Simulation summary

a-InGaZnO₄ at a low density of 5.24 g/cm³, Ga atom (bonded to 4 O; 2.99 Å from the defect) at interstitial H (charge -1; as a hydroxyl; nearest metals Zn at 2.5 Å, In at 2.7 Å, Zn at 2.7 Å, Ga at 3.0 Å and Zn at 3.2 Å); LAK on r²SCAN geometries (remark: such values missed their lab check; a learned potential made the glass; metals trap two of the electrons, and in HSE06 such forms are almost never as stable as charge +1; includes a lasting rearrangement of the glass); C_Q(⁷¹Ga): 25.6 MHz
AlN(0001) with every outermost Al atom capped, 75% by NH₂ and 25% by NH₃, tetrakis(tert-butoxo)hafnium adsorbed, 10 Pa gas pressure, 1.00 nm² cell; transition-state theory on r²SCAN+rVV10 (remark: not checked against measurements; crowded by its periodic images; the polar slab has an unscreened field); log10 of the equilibrium site occupancy (fraction of sites) by the intact molecule at 250 °C, neglecting reactions: -5.3
amorphous In-Ga-Zn oxide (In:Ga:Zn = 4:2:3), Zn atom (neighbours O at 1.87, 1.90, 1.96 and 2.28 Å; nearest metal Zn at 3.01 Å; 2.19 Å from the defect) at an O vacancy (charge +2; the missing O was bonded to 1 In, 1 Ga and 1 Zn; nearest metals Zn at 2.2 Å, In at 2.2 Å, Ga at 2.3 Å, Zn at 3.3 Å and In at 3.4 Å); r²SCAN ΔSCF (remark: not checked against measurements; a learned potential made the glass; without the cell's charged background, about 0.2 eV higher per unit of positive charge); Zn 2p core-level binding energy shift relative to the Zn average in the defect-free film: 0.34 eV
amorphous multicomponent oxide with In, Ga and Zn cations in a mole ratio of 1:1:2, O atom (neighbours Ga at 1.87 Å (which has 4 O), Zn at 1.94 Å (4 O), In at 2.07 Å (3 O); 3.43 Å from the defect) at an O vacancy (charge +1; the missing O was bonded to 1 In, 1 Ga and 2 Zn; nearest metals In at 1.6 Å, Zn at 2.3 Å, Zn at 2.5 Å, Ga at 2.7 Å and Zn at 3.5 Å); r²SCAN (remark: not checked against measurements; a learned potential made the glass; this form is never the stable one in HSE06); isotropic component of the ¹⁷O hyperfine tensor: -25.7 MHz; smallest-magnitude principal value of the ¹⁷O hyperfine tensor: -13.3 MHz; oxygen-17 principal hyperfine parameter A of intermediate magnitude: -13.5 MHz; ¹⁷O hyperfine tensor eigenvalue of greatest magnitude: -50.2 MHz
the reaction SiCl4* → SiCl3* + Cl* on Si-terminated tetragonal MoSi2(112) precovered with 7.3 N per nm², 1.24 nm² cell; harmonic transition-state theory on optB88-vdW//rev-vdW-DF2 (remark: the same calculation in rev-vdW-DF2 missed its lab check on clean surfaces' barriers; the surface itself rearranges; the layer rearranges into a lower form than its reference; the layer has a lower arrangement that the search missed; may include a further rebuilding of the surface); log10 of the reverse rate constant in s⁻¹ at 300 °C, per site at unit coverages: -2.2
α-cristobalite SiO₂(101) with a single-silanol density of 4.9 nm⁻², band of the O-H stretch of OH bonded to Hf (the lower in wavenumber of 2 such; one mode per cell) at the reacting site after the step Hf-O-H* + SiH3(NiPr2) → Hf-O-SiH3* + HNiPr2 (earlier: HfCl4 binds at O-H and loses Cl as HCl, then H2O replaces the grafted group's Cl with OH, releasing HCl (three times)), A_cell = 1.6 nm²; r²SCAN+rVV10 (remark: the product may have lower forms); average interatomic distance in the bonds that stretch: 0.962 angstrom; longitudinal interatomic force constant (Cartesian IFC) of the bond: 49.8 eV/Å²
gas-phase reaction Ag(iPr-fmd) → Ag + iPr-fmd, iPr-fmd: N,N'-diisopropylformamidinato; a collision-limit estimate on PBE0-D3(BJ) (remark: not checked against measurements); common logarithm of an upper bound on the high-pressure-limit rate constant in s⁻¹ at 200 °C: -3.4; common logarithm of an upper bound on the high-pressure-limit rate constant in s⁻¹ at 300 °C: 0.2; common logarithm of an upper bound on the high-pressure-limit rate constant in s⁻¹ at 400 °C: 2.8
clean Cu(111), reaction HfCp(NMe2)3 → C11H22HfN3* + H* (by C-H scission; HfCp(NMe2)3 = (cyclopentadienyl)tris(dimethylamido)hafnium) at a full inhibitor layer of hexafluoroacetylacetone (enol) (bound by Hhfac → C5HO2F6* + ½ H2; 2.7 per nm²), less one molecule per cell,, 10 Pa gas pressure, 1.48 nm² cell; transition-state theory on rev-vdW-DF2//r²SCAN+rVV10 (remark: not checked against measurements; a product has no bond to the surface, and might desorb; an unconfirmed saddle; assumes that the H is carried off; the inhibitors move aside, over an unknown barrier; with estimated vibrations); log10 of the net rate per site in s⁻¹ at 150 °C, ignoring competing reactions: 2.3; log10 of the net rate per site in s⁻¹ at 250 °C, ignoring competing reactions: 1.3; log10 of the net rate per site in s⁻¹ at 350 °C, ignoring competing reactions: 0.7